formula, symmetry, theory, remark, mixing energy relative to Pb3CdSeTe3 and Sn3CdSeTe3 in the Pmmm structure [meV per atom]
orthorhombic Sn2PbCdSeTe3, "Pmmm, No. 47", MACE-MPA-0 (machine-learned potential), -, -2.154
orthorhombic Sn5PbCd2Se2Te6, "Fmmm, No. 69", optB88-vdW, doubtful: it includes the strain energy of another functional's geometry, -1.302